thiospinel ZnCr2S4 by rev-vdW-DF2 (remark: without LO-TO splitting) => highest phonon wavenumber at q = 0 (without LO–TO splitting) 379 cm-1